Computed values

* Cs$_{2}$NiBrCl$_{5}$ (No. 107): r2SCAN meta-GGA formation energy from the elements -1.4 eV per atom
* Pt$_{2}$RhCo$_{4}$Ni (No. 123): vdW-DF-C09 (remark: doubtful: it includes the strain energy of another functional's geometry) formation energy from the elements 0.0 eV per atom
* LiSe$_{8}$ (No. 8): MACE-MPA-0 (machine-learned potential) (remark: doubtful: it relaxed to a cell whose proportions differ from the given one's by over 8%) formation energy from the elements -0.1 eV per atom
* Cs$_{2}$NaSbO$_{4}$ (No. 82): HSE06 hybrid DFT formation energy from the elements -1.6 eV per atom
* U$_{2}$RhCd$_{8}$ (No. 123): rVV10 formation energy from the elements 0.2 eV per atom
* Cs$_{2}$CeBr$_{6}$ (No. 164): DFT (PBEsol) formation energy from the elements -1.9 eV per atom
* VIrCoSn (F-43m): SOGGA formation energy from the elements -0.2 eV per atom
* InSbH$_{6}$ (No. 225): HSE06 hybrid DFT (remark: doubtful: it includes the strain energy of another functional's geometry) formation energy from the elements 0.4 eV per atom
* GdSbO$_{4}$ (No. 13): r2SCAN meta-GGA (remark: doubtful: it includes the strain energy of another functional's geometry) formation energy from the elements -2.6 eV per atom
* Ta2Al3 (C2/m): r2SCAN meta-GGA formation energy from the elements -0.3 eV per atom; vs lab value: Ta2Al3 (phase not stated): formation enthalpy -94.6 kJ/mol (298 K, Knudsen effusion mass spectrometry)
* Cs$_{2}$NbO$_{3}$F (No. 107): r2SCAN meta-GGA formation energy from the elements -2.8 eV per atom
* HfPt$_{6}$Ag (No. 38): r2SCAN meta-GGA formation energy from the elements -0.6 eV per atom
* LiZrPdGa (No. 215): AM05 (remark: doubtful: it includes the strain energy of another functional's geometry) formation energy from the elements -0.5 eV per atom
* MgMo$_{5}$Se$_{8}$ (No. 216): AM05 formation energy from the elements -0.3 eV per atom
* Ba4Mg8SnBiAs6 (I-42m): GAM formation energy from the elements -0.2 eV per atom
* BaYMn$_{2}$O$_{6}$ (No. 123): HSE06 hybrid DFT (remark: doubtful: it includes the strain energy of another functional's geometry) formation energy from the elements -2.5 eV per atom
* MgAgZn$_{2}$Se$_{4}$ (No. 40): r²SCAN+SOC (remark: doubtful: it includes the strain energy of another functional's geometry) formation energy from the elements -0.7 eV per atom
* Pb$_{3}$S$_{2}$Te (No. 164), P3m1 atomic arrangement with 17% mixed pairs: r2SCAN meta-GGA formation energy from the elements -0.6 eV per atom
* NpAu$_{2}$Ge$_{2}$ (No. 139): DFT (PBEsol) (remark: not the ground state) formation energy from the elements -0.1 eV per atom
* MoSn$_{3}$Se$_{8}$ (No. 156): r²SCAN+rVV10 formation energy from the elements -0.4 eV per atom
* C$_{4}$F$_{6}$ (No. 166): RPA@r²SCAN formation energy from the elements -1.1 eV per atom
* V6AlSn (Pm-3): DFT-LDA (remark: doubtful) formation energy from the elements -0.1 eV per atom
* cubic antiperovskite Ca$_{3}$SnO: MACE-MPA-0 (machine-learned potential) formation energy from the elements -1.7 eV per atom
* BaSbAsO$_{6}$ (No. 149): r2SCAN meta-GGA formation energy from the elements -2.0 eV per atom